{"formula": "Mg6S5Te", "sg": "C222", "xc": "HLE17", "remark": "doubtful", "hole effective mass (harmonic mean over directions) [m₀]": 1.352}
{"formula": "LaYSc2Cu4O8", "sg": "C2/m", "xc": "BEEF-vdW", "remark": "doubtful", "hole effective mass (harmonic mean over directions) [m₀]": 1.901}
{"formula": "Au8SiGeO8", "sg": "P-4", "xc": "DFT (r2SCAN)", "hole effective mass (harmonic mean over directions) [m₀]": 1.413, "G_VRH [GPa]": 12.48, "VRH Young's modulus [GPa]": 35.74, "mixing energy relative to Au4SiO4 and Au4GeO4 in the P42/n structure [meV per atom]": -0.221, "Voigt-Reuss-Hill Poisson ratio ν_VRH": 0.432, "longitudinal sound velocity vl (polycrystalline) [km/s]": 3.088}
{"formula": "MgGaAlS3Te", "sg": "P1", "xc": "SCAN+rVV10", "hole effective mass (harmonic mean over directions) [m₀]": 1.346}
{"formula": "BaSrGa2F10", "sg": "C2", "xc": "DFT (r2SCAN)", "remark": "doubtful", "hole effective mass (harmonic mean over directions) [m₀]": 8.407}
{"formula": "YAlN2", "sg": "Pna21", "xc": "optB88-vdW", "hole effective mass (harmonic mean over directions) [m₀]": 1.043}
{"formula": "CdAlCl4", "sg": "P-1", "case": "isolated sheet, 2 monolayers", "xc": "rev-vdW-DF2", "remark": "doubtful", "hole effective mass (harmonic mean over directions) [m₀]": 3.995}
{"formula": "MgBeSe2", "sg": "Cm", "xc": "DFT (r2SCAN)", "hole effective mass (harmonic mean over directions) [m₀]": 0.518}
{"formula": "MgCd3STe3", "sg": "P3m1", "xc": "mBEEF", "hole effective mass (harmonic mean over directions) [m₀]": 0.315}
{"formula": "Mg2Zn3SSe4", "sg": "P1", "xc": "DFT (PBEsol)", "hole effective mass (harmonic mean over directions) [m₀]": 0.351, "G_VRH [GPa]": 22.30, "VRH Young's modulus [GPa]": 59.50, "highest zone-center phonon frequency of the computed cell [cm^-1]": 331.4, "mixing energy relative to Zn5SSe4 and Mg5SSe4 in the I-4 structure [meV per atom]": 14.08, "Voigt-Reuss-Hill Poisson ratio ν_VRH": 0.334}
{"formula": "AgNCO", "sg": "P21/m", "case": "isolated sheet, 3 monolayers", "xc": "rVV10", "hole effective mass (harmonic mean over directions) [m₀]": 1.524}
{"formula": "MgZn2S2Se", "sg": "Imm2", "xc": "vdW-DF2", "hole effective mass (harmonic mean over directions) [m₀]": 0.474}